DFT results

compound & space group & case & functional & average Li intercalation voltage [V] & Li intercalation capacity [mAh/g] \\
\hline
BaNi2Ge2O8 & P-1 & element: Li & r2SCAN+U & 3.94 & 99 \\
SrMn(PO4)2 & C2/m & element: Li & r2SCAN+U & 3.55 & 155 \\
MnO2 & P6_3/m & element: Li & r2SCAN+U & 3.37 & 100 \\
Cr5O12 & Pbcn & element: Li & r2SCAN+U & 3.18 & 58 \\
Mn2TeO6 & P21/c & element: Li & r2SCAN+U & 2.72 & 154 \\
ZnCoF6 & R-3 & element: Li & r2SCAN+U & 6.02 & 109 \\